{"formula": "CaCu3O4", "sg": "Pm-3n", "case": "at 300 K", "xc": "r2SCAN", "median MFP of heat-carrying phonons [nm]": 51, "median speed of heat-carrying phonons [km s⁻¹]": 3.7, "median τph (heat carriers) [ps]": 13}
{"formula": "MgMnTeO6", "sg": "P-31c, #163", "case": "300 K", "xc": "r²SCAN+U", "median MFP of heat-carrying phonons [nm]": 52, "median speed of heat-carrying phonons [km s⁻¹]": 3.7, "median τph (heat carriers) [ps]": 11}
{"formula": "farringtonite (magnesium orthophosphate)", "case": "300 K", "xc": "r2SCAN", "median MFP of heat-carrying phonons [nm]": 27, "median speed of heat-carrying phonons [km s⁻¹]": 3.6, "median τph (heat carriers) [ps]": 7.0}
{"formula": "AlSiSe3", "sg": "P-31m, #162", "case": "300 K", "xc": "r²SCAN+rVV10", "median MFP of heat-carrying phonons [nm]": 57, "median speed of heat-carrying phonons [km s⁻¹]": 3.0, "median τph (heat carriers) [ps]": 16}